{"formula": "C2H5 adlayer on the Al/Cu-terminated (001) surface of η2-CuAl (axis setting b < c < a)", "case": "1.23 nm² cell", "xc": "rev-vdW-DF2", "remark": "the surface itself rearranges; at best metastable in rev-vdW-DF2; a forced packing, past saturation; may be far too high, as forms that rebuild the surface were set aside", "Φ at 9.7 adsorbates per nm² [eV]": 4.21, "average Bader charge per adsorbate at a coverage of 9.7 nm⁻² [e]": -0.61}
{"formula": "bare Ru(10-10) following sulfur adsorption, 8.7 × 10¹⁴ cm⁻² S added", "case": "0.92 nm² cell", "xc": "RPBE//r2SCAN+rVV10", "remark": "r2SCAN+rVV10 missed its lab check on level shifts; r2SCAN+rVV10's magnetism here may be an artefact", "work function [eV]": 5.02, "ΔΦ relative to the unmodified surface [eV]": 0.46}